According to r2SCAN+rVV10, the ligand transfer O* + SiF4 → O-SiF3* + F*, which hands F to a top Si atom (originally bonded to 4 O) on a-SiO2 carrying 1.4 free OH nm⁻² (1.45 nm² surface cell) (remark: not checked against measurements; one patch of a glass that a learned potential made; the site is in a strained three-membered ring; the surface is metastable, as it has a lower form) has an activation barrier relative to the adsorbed state of 0.94 eV, a transition state energy with respect to the separated reactants of 0.41 eV, a reverse activation barrier, Ea,rev of 2.35 eV and a highest overall barrier between any state and a later state on the energy profile of 0.94 eV.